DFT results

HSE06 hybrid DFT run on 2H-MoS₂, interstitial Al, with the pure elements as reservoirs (remark: a lower state may be missing; not checked against measurements) finished: formation energy with Fermi level in mid gap = 1.51 eV, most stable charge with Fermi level in mid gap = 1 e, formation energy with Fermi level at valence band top (charge +3) = 0.21 eV, formation energy with Fermi level at valence band top (charge +2) = 0.35 eV, formation energy with Fermi level at valence band top (charge +1) = 0.79 eV